Q: What does HISS give for Ba6Au2Al (space group Fmmm)?
A: The theoretical band gap is 0.00 eV.

Q: What does HSE06+D3(BJ) give for NiPtS4 (space group P-1)?
A: The theoretical band gap is 0.00 eV.

Task: estimate the HISS result for the (001) surface of PtSbAs (space group P21/c) (6.3 Å film).
Answer: theoretical band gap 0.00 eV

Task: estimate the hybrid DFT (HSE06) result for the Al5Rh4Nb(110) surface (space group P4/mmm) (8.3 Å thick).
Answer: theoretical band gap 0.00 eV

Q: What does hybrid DFT (HSE06) give for the Al6GaAg2(100) surface (space group C2/m) (4.2 Å thick)?
A: The theoretical band gap is 0.00 eV.

Task: estimate the hybrid DFT (HSE06) result for the LiNaSeO4(100) surface (space group I-4) (13.2 Å thick).
Answer: theoretical band gap 5.83 eV

Task: estimate the LDA (VWN) result for W2VSi6 (space group C222).
Answer: theoretical band gap 0.00 eV

Task: estimate the DFT (PBEsol) result for a (001) film of ZnZr2Mg2 (approximately 10 Å thick, indexed in the ordered unit cell, with Cd on the outermost Mg sites).
Answer: theoretical band gap 0.00 eV

Task: estimate the DFT (r2SCAN) result for Mg2Ge2SbAs2P (space group C2).
Answer: theoretical band gap 1.08 eV

Task: estimate the DFT (r2SCAN) result for Ga6MoNbZr8 (space group I-42m).
Answer: theoretical band gap 0.00 eV

Task: estimate the DFT (r2SCAN) result for AlIn3N4 (space group Pm-3m).
Answer: theoretical band gap 1.06 eV

Task: estimate the HSE12s result for the Al3PtHf3Ge2(10-10) surface (space group P-62m) (17.6 Å thick).
Answer: theoretical band gap 0.00 eV

Task: estimate the vdW-DF-C09 result for the (100) surface of IrNi (space group I41/amd) (3.6 Å film).
Answer: theoretical band gap 0.00 eV

Q: What does hybrid DFT (HSE06) give for Ni2PtZr2 (space group P4/mbm)?
A: The theoretical band gap is 0.00 eV.

Task: estimate the r2SCAN+D4 result for the (100) surface of Cu3InSe4 (space group I-42m) (14.0 Å film).
Answer: theoretical band gap 0.00 eV

Q: What does hybrid DFT (HSE06) give for the Cr3N(11-20) surface (space group P6322) (11.5 Å thick)?
A: The theoretical band gap is 0.00 eV.

Task: estimate the hybrid DFT (HSE06) result for the (101) surface of K2MnCl4Br2 (space group I4/mmm) (5.7 Å film).
Answer: theoretical band gap 1.74 eV

Task: estimate the PBEsol+DMFT result for nickel selenite (space group Pnma) (remark: not the ground state).
Answer: theoretical band gap 4.75 eV

Q: What does hybrid DFT (HSE06) give for the (10-10) surface of LaScNiP2 (space group P63mc) (13.8 Å film)?
A: The theoretical band gap is 0.00 eV.

Q: What does hybrid DFT (HSE06) give for the Ag4Au5Ge(101) surface (space group P4/mmm) (8.6 Å thick)?
A: The theoretical band gap is 0.00 eV.

Q: What does B3PW91 give for HgCd5S2Se4 (space group P1)?
A: The theoretical band gap is 1.67 eV.

Task: estimate the HSE12s result for the CdNaRbO2(001) surface (space group C2/c) (7.2 Å thick).
Answer: theoretical band gap 2.69 eV

Task: estimate the hybrid DFT (HSE06) result for NiInGe (space group F-43m).
Answer: theoretical band gap 0.00 eV

Q: What does PBEsol+DMFT give for a (001) film of NiGaO3 (about 9 Å thick ({0001} on the underlying hexagonal axes), with In for the outermost Ga)?
A: The theoretical band gap is 1.06 eV.